| Compound | Symmetry | Case | Theory | Remark | Result |
|---|---|---|---|---|---|
| amorphous HfO2/amorphous SiO2 heterostructure | - | O atom (bonded to 4 Hf at 2.17 to 2.27 Å; 2.0 Å into the amorphous HfO2 from the interface) in a stack | r²SCAN ΔSCF on HSE06 geometries | atoms' shifts narrowly missed their lab check; one small model of the interface | ΔBE(O 1s) vs. the amorphous HfO2 interior mean 0.64 eV |
| HfCp(NMe2)3 adsorbed on TiN(111), with a full layer of NH in the places of the next N | - | undissociated, 0.68 molecules/nm² | r²SCAN+rVV10 | an idealized termination | minimum nonbonded H(ads)···H(surf) distance 2.00 Å; largest-magnitude change in Hf-C bond length on adsorption (signed) -0.045 Å; largest-magnitude change in Hf-N bond length on adsorption (signed) 0.021 Å |
| α-AlF3(11-20) | - | ligand transfer F* + Sn(acac)2 → acac* + SnF(acac), which hands acac to a top Al atom (originally bonded to 5 F), 1.39 nm² cell | r²SCAN+rVV10 | - | ZPE contribution to the adsorption energy of the unreacted adsorbed state 0.02 eV; zero-point energy correction to the reaction energy, from separated reactants to separated products 0.01 eV |
| elementary step CH3NCH* + * → CH3NC* + H* on Cu(111) | - | - | r²SCAN+rVV10//rev-vdW-DF2 | not checked against measurements | ΔrE for separately adsorbed species 0.04 eV |
| NiSi (nickel monosilicide) | Pnma | Co diffusion by exchange with a vacancy, Ni-site species + V_Ni pair, cell setting with b < a < c | RPBE on r²SCAN geometries | not checked against measurements | vacancy–solute binding energy, positive for attraction 0.05 eV |
| CHCCCH2CHC adsorbed on Ir(111) | - | - | optB88-vdW//rev-vdW-DF2 | the same calculation in rev-vdW-DF2 missed its lab check | energy of formation from CH4(g) and H2(g) 5.90 eV |
| gas-phase reaction e + W(CO)3 → CO⁺ + W(CO)2 + 2e | - | - | r²SCAN-D4//ωB97X-D3(BJ) | not checked against measurements | 0 K thermochemical threshold energy 16.89 eV |
| the gas-phase ion-pair formation e⁻ + Ir(C5Me5)(C2H4) → Ir(C2H4)⁺ + C5Me5⁻ + e⁻ | - | - | r²SCAN-D4//ωB97X-D3(BJ) | not checked against measurements | 0 K thermochemical threshold energy 10.39 eV |
| intermediate in the aqueous cleavage of the Si-Si bond of SiH(SiH3)(OH)-SiH3 (a cluster model of silicon) by acid hydrolysis with H3O⁺ | - | 3 further explicit waters, etchant at 1 mol/L, associative path; at this point: adduct | ωB97M-V/SMD//B3LYP-D4 | a structure keeps a stray imaginary mode | Si(central)–Si(leaving) Wiberg index 0.98; IAO net charge q(Si) of the central atom 0.60 e; IAO charge on the leaving Si 0.40 e |
| one additional H atom incorporated in an amorphous Pd78Cu6Si16 matrix | - | avg. over cells, w/o tunneling | PBEsol + harmonic transition-state theory on rescaled r²SCAN geometries and vibrations | the same calculation in r2SCAN missed its lab check on diffusion barriers; for H in metallic glasses such barriers are mostly above the measured ones; leaves out a cell whose lowest site has an imaginary mode; a learned potential made the glass; may be off by several orders of magnitude | log10 of the diffusion coefficient in m²/s at 25 °C -13.9; log10 of the diffusion coefficient in m²/s at 100 °C -12.4; log10 of the diffusion coefficient in m²/s at 400 °C -9.8 |
| gaseous AsF3 | - | - | PBE0-D3(BJ) | - | R(As-F), central atom-ligand 1.715 Å; IAO net atomic charge on the central arsenic atom 1.55 e; QTAIM charge on the central As 2.06 e |
| Ti3SiC2 (titanium silicon carbide) | P63/mmc | Al diffusion by exchange with a vacancy, substituting for Si, as a complex with a vacant Si site | DFT (r2SCAN) | this method missed its lab check; diffusion in real samples may be far faster | Ea for diffusion, equilibrium cv, vs. bulk Si 3.10 eV |
| the gas-phase reaction PdCp(allyl) + H2O → PdCp(OH) + propene | - | - | ωB97M(2)//PBE0-D3(BJ) | not checked against measurements; a ground state's spin is unsure | heat of reaction at 298 K (ΔH, negative if exothermic) 180.2 kJ mol⁻¹ |
| the aqueous oxidation of the Ge-Si bond of GeH3-SiH3 (a cluster model of SiGe) by peracetic acid | - | 3 further explicit waters, etchant at 1 mol/L, one-step oxidation | r²SCAN-D4/SMD//B3LYP-D4 | this method missed its lab check | free energy of the pre-reaction complex with respect to the isolated reactants at 25 °C 24.9 kJ mol⁻¹; Gibbs energy of the transition state relative to the separated reactants (Ge-O forms, Si-O forms, Ge-Si breaks, O-O breaks and H transfer, 25 °C) 72.4 kJ/mol; relative free energy of the product complex (PC) at 25 °C, with the sum of the isolated reactants set to zero -394.2 kJ mol⁻¹ |
| gaseous Ti(OMe)3(SMe) | - | - | PBE0-D3(BJ) | - | magnitude of the dipole moment 2.70 D; HOMO eigenvalue -6.32 eV; calculated H-L gap 5.19 eV; ZPE correction to the electronic energy 430.5 kJ mol⁻¹; S°(298 K) 540 J/(mol K); harmonic ν̃ of the most intense IR band 1194 cm-1 |
| tausonite (strontium titanate) | - | Ni_Ti defect | r²SCAN with HSE06 band edges | a further charge may be stable; this method missed its lab check | highest thermodynamically stable charge state 0.00 e; q_min (lowest stable charge state) -2 e |
| gaseous InMe2(NHtBu) | - | name: (tert-butylamido)dimethylindium | ωB97M-V without VV10//ωB97X-D3(BJ) | not checked against measurements | mean static electronic polarisability 18.4 Å^3 |
| HfO2:(Al,Nb) in the polar Pca2₁ phase, on 12.5% and 12.5% of cation sites respectively | - | zero stress, single Hf24Al4Nb4O64 SQS, single domain, axis 1 ∥ long axis, axis 3 ∥ P (fluorite reference) | r²SCAN+rVV10 | not checked against measurements; uncertain, as one strain is very soft | piezoelectric modulus d33 -6.1 pm/V; piezoelectric modulus d31 -19.8 pm/V; piezoelectric modulus d32 -0.1 pm/V; piezoelectric modulus d15 -17.3 pm/V; piezoelectric modulus d24 0.9 pm/V |
| NiAl (nickel monoaluminide) | Pm-3m | Au diffusion by exchange with a vacancy, replacing aluminum, paired with a vacancy on the Al sublattice, rich limits from elemental solids or vacancy formation energy falling to zero, secondary compounds ignored | optB86b-vdW on r²SCAN geometries | the same calculation in r2SCAN missed its lab check; diffusion in real samples may be far faster | Q with thermal equilibrium vacancies (Ni-rich limit) 2.92 eV; Q with thermal equilibrium vacancies (Al-rich limit) 3.98 eV |
| beta-gallium oxide | - | V_O-H_i associate, 4-fold Ga-coordinated O site, mean distance 2.01 Å, total magnetic moment 0 μB for q = +3 and 1 μB for q = +2, metastable configuration for q = +2 | hybrid DFT (HSE06) | one charge is never the lowest (negative U); the pair isn't bound at some charges; such values missed their lab check | Franck–Condon shift dFC in charge state +3, from the geometry of charge state +2 1.08 eV; Huang–Rhys factor in charge state +3, starting from the geometry of charge state +2 25; effective mode energy in charge state +3, one-dimensional +3/+2 configuration coordinate 37 meV; effective mode energy in charge state +2, one-dimensional +3/+2 configuration coordinate 33 meV |
| InP (indium phosphide) | F-43m | pure shear stress on the (110) plane in the [001] direction | DFT (r2SCAN) | - | minimum eigenvalue of the acoustic tensor at 26.2% shear strain 2.6 GPa |
| clean (111) surface of rhodium | - | Ge atom (bonded to 3 Rh of the surface) of reacted GeCl4 (split into Ge (on Rh) and 4 × Cl (on Rh)), adsorbate coverage of 1.01 per nm² | r²SCAN+rVV10 | other products may be lower | min. Ge-Rh bond length (to surface) 2.36 Å; longest Ge–Rh bond length to the surface 2.46 Å; vertical distance above the highest heavy atom of the adsorbate-free surface 1.9 Å |
| clean (111) surface of platinum | - | C atom (in C9H9O3Ru; bonded to 2 H, C and Ru; C-C 1.44 Å, C-Ru 2.20 Å) of the adsorbed product of the step Ru(dmbd)(CO)3 → C9H9O3Ru* + H* (Ru(dmbd)(CO)3 dissociates at a C-H bond of one of the diene's methyls; dmbd = 2,3-dimethylbutadiene), adsorbate coverage of 0.94 per nm² | PBEsol ΔSCF on r²SCAN+rVV10 geometries | its lab check passed, but had no case like this; the program warned about the relaxation's electronic state; the product may have lower forms | Fermi-referenced C 1s XPS binding energy calibrated to a single measured peak 283.44 eV |
| solid Fe(C4H6)(CO)3 (C4H6 has SMILES C=CC=C) | - | molecular crystal, space group P212121 | r²SCAN-D4//rev-vdW-DF2 | the same calculation in rev-vdW-DF2 missed its lab check on differences between like compounds; melting and decomposition are ignored; this method overstates metal-organics' vapor pressures, on average over tenfold | log₁₀[p_vap(-50 °C)/Pa] 0.0; log₁₀[p_vap(0 °C)/Pa] 2.8; log₁₀[p_vap(25 °C)/Pa] 3.8; log₁₀[p_vap(50 °C)/Pa] 4.7; sublimation temperature T_sub at a vapour pressure of 1 mmHg 259 K |